monolayer ZrS₂/Nb₂CS₂ by r2SCAN+rVV10 with HSE06 band edges (remark: this method failed a lab check: a barrier's change between two contacts, against spectra) → electron barrier height 0.674 eV, hole barrier height 1.31 eV
Co₂MnSi(110) contact to NaCl(110) by r2SCAN+rVV10 with HSE06 band edges (remark: this method failed a lab check: a barrier's change between two metals on one substrate) → electron barrier height 2.17 eV, hole barrier height 4.52 eV
monolayer SnSe/Ti₃C₂Cl₂ by r2SCAN+rVV10 with HSE06 band edges (remark: this method failed a lab check: a barrier's change between two contacts, against spectra) → electron barrier height 1.27 eV, hole barrier height 0.275 eV
TiAl(101) on a rhombohedral trifluoride-structured AlF₃(011̄2) substrate by r2SCAN+rVV10 with HSE06 band edges → electron barrier height 2.36 eV
Pm-3m LaPd3(100) on F-43m AlSb(100), fit 2 by r2SCAN+rVV10 with HSE06 band edges (remark: this method failed a lab check: a barrier's change between two metals on one substrate) → electron barrier height 0.931 eV, hole barrier height 0.623 eV
Rh(111) on a X1 oxyorthosilicate-structured La₂SiO₅(100) substrate by r2SCAN+rVV10 with HSE06 band edges → electron barrier height 3.11 eV
In(110) contact to monoclinic ZrO₂(111̄) by r2SCAN+rVV10 with HSE06 band edges (remark: this method failed a lab check: a barrier's change between two metals on one substrate) → electron barrier height 1.26 eV, hole barrier height 3.94 eV
Be/Si(111) metal-semiconductor junction by r2SCAN with HSE06 band edges → electron barrier height 0.761 eV, hole barrier height 0.358 eV; vs experiment: Be on Si: Schottky barrier for electrons = 0.75 eV (lightly doped n-type, diode saturation current), Schottky barrier for holes = 0.56 eV (p-type)
In(101) contact to Ag₂BaS₂(0001) by r2SCAN+rVV10 with HSE06 band edges (remark: this method failed a lab check: a barrier's change between two metals on one substrate) → electron barrier height 0.496 eV, hole barrier height 1.49 eV
NiAl(110) contact to SnO₂(100) by r2SCAN+rVV10 with HSE06 band edges (remark: this method failed a lab check: a barrier's change between two metals on one substrate) → electron barrier height -0.605 eV, hole barrier height 3.46 eV
Pnma Ni2Si(100) on Fm-3m Li3Sb(100) by r2SCAN+rVV10 with HSE06 band edges (remark: this method failed a lab check: a barrier's change between two metals on one substrate) → electron barrier height 1.00 eV, hole barrier height 0.0259 eV
NbIr₃(100) contact to cubic ZnS(100), fit 2 by r2SCAN+rVV10 with HSE06 band edges (remark: this method failed a lab check: a barrier's change between two metals on one substrate) → electron barrier height 1.59 eV, hole barrier height 1.81 eV
RuO₂(100) contact to CaO(100) by r2SCAN+rVV10 with HSE06 band edges (remark: this method failed a lab check: a barrier's change between two metals on one substrate) → electron barrier height 4.48 eV, hole barrier height 0.836 eV
Mo₂C(010) contact to TiO₂(101) (I4₁/amd) by r2SCAN+rVV10 with HSE06 band edges (remark: this method failed a lab check: a barrier's change between two metals on one substrate) → electron barrier height 0.216 eV, hole barrier height 3.38 eV
Fm-3m Ag(100) on Fm-3m Li3Sb(100) by r2SCAN+rVV10 with HSE06 band edges (remark: this method failed a lab check: a barrier's change between two metals on one substrate) → electron barrier height 0.962 eV, hole barrier height 0.0665 eV
In(101) contact to AlInAs₂(112) [zincblende (110)] by r2SCAN+rVV10 with HSE06 band edges (remark: this method failed a lab check: a barrier's change between two metals on one substrate) → electron barrier height 0.749 eV, hole barrier height 0.649 eV
Fm-3m Cu(111) on C2/m Lu2Si2O7(110) by r2SCAN+rVV10 with HSE06 band edges (remark: this method failed a lab check: a barrier's change between two metals on one substrate) → electron barrier height 2.35 eV, hole barrier height 4.37 eV
WSi₂/InAs(110) metal-semiconductor junction by r2SCAN with HSE06 band edges (remark: this method failed a lab check: a barrier's change between two contacts on one III–V crystal; this method failed a lab check: a barrier's change between two nitrides or other such compounds on Si or Ge) → electron barrier height -0.643 eV, hole barrier height 0.892 eV
Rh(001) on an orthorhombic perovskite-structured SrHfO₃(001) substrate by r2SCAN+rVV10 with HSE06 band edges → electron barrier height 2.34 eV
P6/mmm LaCu2(10-10) on Pm-3m BaSnO3(110), fit 2 by r2SCAN+rVV10 with HSE06 band edges (remark: this method failed a lab check: a barrier's change between two metals on one substrate) → electron barrier height -0.531 eV, hole barrier height 3.12 eV
Ta₂C(011̄1) contact to AlSb(110) by r2SCAN+rVV10 with HSE06 band edges (remark: this method failed a lab check: a barrier's change between two metals on one substrate) → electron barrier height 0.875 eV, hole barrier height 0.679 eV
Re/InP(100) metal-semiconductor junction by r2SCAN with HSE06 band edges (remark: this method failed a lab check: a barrier's change between two contacts on one III–V crystal; this method failed a lab check: a barrier's change between two nitrides or other such compounds on Si or Ge) → electron barrier height 0.334 eV, hole barrier height 1.00 eV
TiAl on CdSe(10-10) by r2SCAN with HSE06 band edges (remark: this method failed a lab check: a barrier's change between two contacts on one III–V crystal; this method failed a lab check: a barrier's change between two nitrides or other such compounds on Si or Ge) → electron barrier height -0.196 eV, hole barrier height 1.61 eV
hexagonal Co(0001) contact to t-HfO₂(101) by r2SCAN+rVV10 with HSE06 band edges (remark: this method failed a lab check: a barrier's change between two metals on one substrate) → electron barrier height 2.63 eV, hole barrier height 3.68 eV
Ti₂AlN(0001) contact to 4H SiC(0001)B, fit 3 by r2SCAN+rVV10 with HSE06 band edges (remark: this method failed a lab check: a barrier's change between two metals on one substrate) → electron barrier height 0.638 eV, hole barrier height 2.50 eV
Pm-3m TmTl(100) on Fm-3m LiI(100) by r2SCAN+rVV10 with HSE06 band edges (remark: this method failed a lab check: a barrier's change between two metals on one substrate; 4f levels left out) → electron barrier height 0.881 eV, hole barrier height 4.08 eV
TiSi(001) contact to MgO₂H₂(0001) by r2SCAN+rVV10 with HSE06 band edges (remark: this method failed a lab check: a barrier's change between two metals on one substrate) → electron barrier height 1.97 eV, hole barrier height 4.57 eV
LaSn₃(110) contact to KBr(100), fit 2 by r2SCAN+rVV10 with HSE06 band edges (remark: this method failed a lab check: a barrier's change between two metals on one substrate) → electron barrier height 1.22 eV, hole barrier height 4.29 eV
TiSi₂(001) (Cmcm) contact to BAs(100), fit 2 by r2SCAN+rVV10 with HSE06 band edges (remark: this method failed a lab check: a barrier's change between two metals on one substrate) → electron barrier height 1.30 eV, hole barrier height 0.453 eV
YGe₃(001) contact to MgO(100) by r2SCAN+rVV10 with HSE06 band edges (remark: this method failed a lab check: a barrier's change between two metals on one substrate) → electron barrier height 3.33 eV, hole barrier height 3.37 eV
NiSi₂(110) contact to cubic ZnS(110) by r2SCAN+rVV10 with HSE06 band edges (remark: this method failed a lab check: a barrier's change between two metals on one substrate) → electron barrier height 1.20 eV, hole barrier height 2.20 eV
Lu/Si(111) metal-semiconductor junction by r2SCAN with HSE06 band edges → electron barrier height 0.307 eV, hole barrier height 0.812 eV